We ran PBEsol on Tl2In (P63/mmc) and found that its phonon-limited resistivity at 300 K along the best direction, with spin-orbit coupling is 16.93 μΩ cm, its ratio of the highest to the lowest resistivity by direction, with spin-orbit coupling is 1.29, its phonon-limited resistivity at 77 K by Ziman's formula, with spin-orbit coupling is 4.85 μΩ cm, its rise of the phonon-limited resistivity with temperature at 300 K, with spin-orbit coupling is 0.336 % per K, its Drude lifetime of the electrons at 300 K, with spin-orbit coupling is 4.3 fs and its plasma energy in PBEsol, with spin-orbit coupling is 7.59 eV.
When TiTa2Re2 (I4/mmm) is calculated with PBEsol, the phonon-limited resistivity at 300 K along the best direction, with spin-orbit coupling is 7.62 μΩ cm, the ratio of the highest to the lowest resistivity by direction, with spin-orbit coupling is 3.05, the phonon-limited resistivity at 77 K by Ziman's formula, with spin-orbit coupling is 1.28 μΩ cm, the rise of the phonon-limited resistivity with temperature at 300 K, with spin-orbit coupling is 0.373 % per K, the Drude lifetime of the electrons at 300 K, with spin-orbit coupling is 17.5 fs and the plasma energy in PBEsol, with spin-orbit coupling is 5.34 eV.
When RbAg3Au2 (P6/mmm) is calculated with PBEsol, the phonon-limited resistivity at 300 K along the best direction, with spin-orbit coupling is 5.05 μΩ cm, the ratio of the highest to the lowest resistivity by direction, with spin-orbit coupling is 2.47, the phonon-limited resistivity at 77 K by Ziman's formula, with spin-orbit coupling is 1.88 μΩ cm, the rise of the phonon-limited resistivity with temperature at 300 K, with spin-orbit coupling is 0.340 % per K, the Drude lifetime of the electrons at 300 K, with spin-orbit coupling is 20.8 fs and the plasma energy in PBEsol, with spin-orbit coupling is 5.30 eV.
When Ta2VRe2 (I4/mmm) is calculated with PBEsol, the phonon-limited resistivity at 300 K along the best direction, with spin-orbit coupling is 5.02 μΩ cm, the ratio of the highest to the lowest resistivity by direction, with spin-orbit coupling is 2.00, the phonon-limited resistivity at 77 K by Ziman's formula, with spin-orbit coupling is 0.77 μΩ cm, the rise of the phonon-limited resistivity with temperature at 300 K, with spin-orbit coupling is 0.375 % per K, the Drude lifetime of the electrons at 300 K, with spin-orbit coupling is 32.7 fs and the plasma energy in PBEsol, with spin-orbit coupling is 4.98 eV.
When Rb2Au5In8 (P-3m1) is calculated with PBEsol, the phonon-limited resistivity at 300 K along the best direction, with spin-orbit coupling is 21.37 μΩ cm, the ratio of the highest to the lowest resistivity by direction, with spin-orbit coupling is 51.99, the phonon-limited resistivity at 77 K by Ziman's formula, with spin-orbit coupling is 6.93 μΩ cm, the rise of the phonon-limited resistivity with temperature at 300 K, with spin-orbit coupling is 0.342 % per K, the Drude lifetime of the electrons at 300 K, with spin-orbit coupling is 12.0 fs and the plasma energy in PBEsol, with spin-orbit coupling is 3.58 eV.
When tetragonal TaNi3 is calculated with PBEsol, the phonon-limited resistivity at 300 K along the best direction, with spin-orbit coupling is 8.73 μΩ cm, the ratio of the highest to the lowest resistivity by direction, with spin-orbit coupling is 1.47, the phonon-limited resistivity at 77 K by Ziman's formula, with spin-orbit coupling is 1.24 μΩ cm, the rise of the phonon-limited resistivity with temperature at 300 K, with spin-orbit coupling is 0.374 % per K, the Drude lifetime of the electrons at 300 K, with spin-orbit coupling is 27.7 fs and the plasma energy in PBEsol, with spin-orbit coupling is 4.25 eV.
We ran PBEsol on Ir2P (Fm-3m) and found that its phonon-limited resistivity at 300 K along the best direction, with spin-orbit coupling is 6.06 μΩ cm, its ratio of the highest to the lowest resistivity by direction, with spin-orbit coupling is 1.00, its phonon-limited resistivity at 77 K by Ziman's formula, with spin-orbit coupling is 0.95 μΩ cm, its rise of the phonon-limited resistivity with temperature at 300 K, with spin-orbit coupling is 0.371 % per K, its Drude lifetime of the electrons at 300 K, with spin-orbit coupling is 15.5 fs and its plasma energy in PBEsol, with spin-orbit coupling is 7.22 eV.
When TiNbBi2 (P4mm) is calculated with PBEsol, the phonon-limited resistivity at 300 K along the best direction, with spin-orbit coupling is 15.12 μΩ cm, the ratio of the highest to the lowest resistivity by direction, with spin-orbit coupling is 13.02, the phonon-limited resistivity at 77 K by Ziman's formula, with spin-orbit coupling is 3.82 μΩ cm, the rise of the phonon-limited resistivity with temperature at 300 K, with spin-orbit coupling is 0.358 % per K, the Drude lifetime of the electrons at 300 K, with spin-orbit coupling is 22.2 fs and the plasma energy in PBEsol, with spin-orbit coupling is 3.18 eV.